Calculated properties

HSE06 predicts that LiCrSe2 (space group P-3m1) has a net magnetic moment μ of 0.75 μB per atom.
PET-OMat-S (machine-learned potential) gives SnTi3C2Se2 (space group P3m1) a C$_{11}$ of 197.9 GPa, a C$_{12}$ of 52.36 GPa, a C$_{13}$ of 28.25 GPa, a C$_{33}$ of 63.66 GPa and a C$_{44}$ of -11.28 GPa.
PET-OMat-S (machine-learned potential) predicts that HfMo$_{4}$N$_{4}$ (space group I4/m) has a ΔH$_{f}$ of -0.55 eV/atom.
HSE06+D3 predicts that La$_{4}$HF$_{3}$Cl$_{8}$ (space group Imm2) has a longest H bond length in the first coordination shell of 2.387 Å.
WC gives MgTaOs$_{2}$ (space group P4/mmm) a theoretical energy gap of 0.00 eV.
B3LYP gives Ce$_{2}$HfO$_{6}$ (space group P-3m1) (under uniaxial strain of -3% in the [0001] direction, other dimensions fixed) a theoretical energy gap of 3.56 eV.
PBEsol predicts that ZrNb$_{3}$Mo$_{3}$Al (space group R3) has a V/N of 16.8 Å3/atom.
r²SCAN predicts that CoNiSi$_{2}$ (space group P2$_{1}$) (under biaxial strain of +2.4% in the (010) plane) has a theoretical energy gap of 0.00 eV.